Calculated properties

With r2SCAN, we obtain for orthorhombic Zn5Ir5La2 (Pmmm, orthorhombic) a rigidity modulus of 68.5 GPa, a modulus of elasticity in tension of 179 GPa, a Poisson coefficient of 0.31, a density of 12.5 g cm⁻³, an incompressibility K of 157 GPa and a Ranganathan–Ostoja-Starzewski anisotropy index of 0.16.
With r2SCAN+U, we obtain for monoclinic Li2Ni3P4O14 (P2_1/c, monoclinic) a rigidity modulus of 52.5 GPa, a modulus of elasticity in tension of 132 GPa, a Poisson coefficient of 0.26, a density of 3.63 g cm⁻³, an incompressibility K of 90.7 GPa and a Ranganathan–Ostoja-Starzewski anisotropy index of 0.49.
With r2SCAN, we obtain for orthorhombic PtPdNiHf (Pmmm, orthorhombic) a rigidity modulus of 101 GPa, a modulus of elasticity in tension of 263 GPa, a Poisson coefficient of 0.30, a density of 15 g cm⁻³, an incompressibility K of 214 GPa and a Ranganathan–Ostoja-Starzewski anisotropy index of 0.22.
With r2SCAN, we obtain for Ca2La3Ge3 (P63/mcm) a rigidity modulus of 32.5 GPa, a modulus of elasticity in tension of 80.3 GPa, a Poisson coefficient of 0.24, a density of 5.05 g cm⁻³, an incompressibility K of 49.9 GPa and a Ranganathan–Ostoja-Starzewski anisotropy index of 0.13.
Calculations on Rb2NaNpF6 (P-1) with r2SCAN yield a rigidity modulus of 9.6 GPa, a modulus of elasticity in tension of 26.4 GPa, a Poisson coefficient of 0.38, a density of 4.90 g cm⁻³, an incompressibility K of 35.4 GPa and a Ranganathan–Ostoja-Starzewski anisotropy index of 2.4.
With r2SCAN, we obtain for SrPdAuGe2 (I-4m2) a rigidity modulus of 31.4 GPa, a modulus of elasticity in tension of 83.7 GPa, a Poisson coefficient of 0.33, a density of 8.65 g cm⁻³, an incompressibility K of 83.6 GPa and a Ranganathan–Ostoja-Starzewski anisotropy index of 0.56.
With r2SCAN, we obtain for tetragonal In2AgCuPd2Zr2 (P-4m2, tetragonal) a rigidity modulus of 38.0 GPa, a modulus of elasticity in tension of 104 GPa, a Poisson coefficient of 0.37, a density of 9.29 g cm⁻³, an incompressibility K of 137 GPa and a Ranganathan–Ostoja-Starzewski anisotropy index of 3.8.
Measurements on Nd3B2N4 (Immm) find a density of 7.15 g/cm³ (orthorhombic, single crystal, calculated from X-ray cell). With r2SCAN, we obtain for orthorhombic Nd3B2N4 (Immm, orthorhombic) a rigidity modulus of 95.6 GPa, a modulus of elasticity in tension of 239 GPa, a Poisson coefficient of 0.25, a density of 7.01 g cm⁻³, an incompressibility K of 156 GPa and a Ranganathan–Ostoja-Starzewski anisotropy index of 0.34.
Calculations on La2CoPtO6 (P21/c) with r2SCAN+U yield a rigidity modulus of 53.2 GPa, a modulus of elasticity in tension of 144 GPa, a Poisson coefficient of 0.36, a density of 8.25 g cm⁻³, an incompressibility K of 166 GPa and a Ranganathan–Ostoja-Starzewski anisotropy index of 0.40.
Calculations on tetragonal In3Rh4Mn (P4/mmm, tetragonal) with r2SCAN yield a rigidity modulus of 79.3 GPa, a modulus of elasticity in tension of 206 GPa, a Poisson coefficient of 0.30, a density of 10.6 g cm⁻³, an incompressibility K of 173 GPa and a Ranganathan–Ostoja-Starzewski anisotropy index of 0.34.
Calculations on LaCuGa3 (I4mm) with r2SCAN yield a rigidity modulus of 50.0 GPa, a modulus of elasticity in tension of 126 GPa, a Poisson coefficient of 0.26, a density of 7.17 g cm⁻³, an incompressibility K of 86.5 GPa and a Ranganathan–Ostoja-Starzewski anisotropy index of 0.36.
When SnRbS4 (P21/c) is measured, the density is 3.29 g/cm³ (α, monoclinic, calculated from X-ray cell). With r2SCAN+rVV10, we obtain for monoclinic SnRbS4 (P2_1/c, monoclinic) a rigidity modulus of 11.9 GPa, a modulus of elasticity in tension of 30.4 GPa, a Poisson coefficient of 0.28, a density of 3.29 g cm⁻³, an incompressibility K of 20.1 GPa and a Ranganathan–Ostoja-Starzewski anisotropy index of 1.7.
Calculations on tetragonal Cu4Zr3Si6 (I4/mmm, tetragonal) with r2SCAN yield a rigidity modulus of 94.0 GPa, a modulus of elasticity in tension of 231 GPa, a Poisson coefficient of 0.23, a density of 5.95 g cm⁻³, an incompressibility K of 141 GPa and a Ranganathan–Ostoja-Starzewski anisotropy index of 0.27.
Calculations on cubic Au4PdCa (F-43m, cubic) with r2SCAN yield a rigidity modulus of 38.4 GPa, a modulus of elasticity in tension of 104 GPa, a Poisson coefficient of 0.35, a density of 13.4 g cm⁻³, an incompressibility K of 115 GPa and a Ranganathan–Ostoja-Starzewski anisotropy index of 0.36.
With r2SCAN, we obtain for tetragonal Zn3AuPt2 (P4/mmm, tetragonal) a rigidity modulus of 48.3 GPa, a modulus of elasticity in tension of 132 GPa, a Poisson coefficient of 0.37, a density of 14.8 g cm⁻³, an incompressibility K of 168 GPa and a Ranganathan–Ostoja-Starzewski anisotropy index of 0.44.
With r2SCAN, we obtain for orthorhombic PtRhMoW (Pmmm, orthorhombic) a rigidity modulus of 166 GPa, a modulus of elasticity in tension of 422 GPa, a Poisson coefficient of 0.27, a density of 16.1 g cm⁻³, an incompressibility K of 307 GPa and a Ranganathan–Ostoja-Starzewski anisotropy index of 1.1.
With r2SCAN, we obtain for orthorhombic NbTi3B4 (Amm2, orthorhombic) a rigidity modulus of 204 GPa, a modulus of elasticity in tension of 472 GPa, a Poisson coefficient of 0.16, a density of 5.38 g cm⁻³, an incompressibility K of 229 GPa and a Ranganathan–Ostoja-Starzewski anisotropy index of 0.09.
With r2SCAN, we obtain for hexagonal Au5K (P6/mmm, hexagonal) a rigidity modulus of 29.7 GPa, a modulus of elasticity in tension of 80.5 GPa, a Poisson coefficient of 0.35, a density of 13.3 g cm⁻³, an incompressibility K of 85.9 GPa and a Ranganathan–Ostoja-Starzewski anisotropy index of 0.36.
With r2SCAN, we obtain for TbFe6Ga6 (Immm) a rigidity modulus of 71.8 GPa, a modulus of elasticity in tension of 181 GPa, a Poisson coefficient of 0.26, a density of 8.19 g cm⁻³, an incompressibility K of 125 GPa and a Ranganathan–Ostoja-Starzewski anisotropy index of 0.35.
Calculations on rhombohedral Cu4Ni (R-3m, rhombohedral) with r2SCAN yield a rigidity modulus of 66.9 GPa, a modulus of elasticity in tension of 178 GPa, a Poisson coefficient of 0.33, a density of 9.28 g cm⁻³, a Ranganathan–Ostoja-Starzewski anisotropy index of 1.6 and a Pugh ratio (K/G) of 2.62.
Calculations on cubic Al7Cu16Dy6 (Fm-3m, cubic) with r2SCAN yield a rigidity modulus of 60.7 GPa, a modulus of elasticity in tension of 153 GPa, a Poisson coefficient of 0.26, a density of 7.90 g cm⁻³, an incompressibility K of 104 GPa and a Ranganathan–Ostoja-Starzewski anisotropy index of 0.00.
Calculations on La3Mg7Cu4 (C2/m) with r2SCAN yield a rigidity modulus of 12.7 GPa, a modulus of elasticity in tension of 35.0 GPa, a Poisson coefficient of 0.38, a density of 4.44 g cm⁻³, an incompressibility K of 48.6 GPa and a Ranganathan–Ostoja-Starzewski anisotropy index of 1.7.
With r2SCAN, we obtain for monoclinic InPt2Pd2 (C2/c, monoclinic) a rigidity modulus of 47.8 GPa, a modulus of elasticity in tension of 132 GPa, a Poisson coefficient of 0.39, a density of 15 g cm⁻³, an incompressibility K of 193 GPa and a Ranganathan–Ostoja-Starzewski anisotropy index of 0.63.
Calculations on Sc4BSeS2 (I-4m2) with r2SCAN yield a rigidity modulus of 70.5 GPa, a modulus of elasticity in tension of 170 GPa, a Poisson coefficient of 0.21, a density of 3.88 g cm⁻³, an incompressibility K of 96.2 GPa and a Ranganathan–Ostoja-Starzewski anisotropy index of 0.30.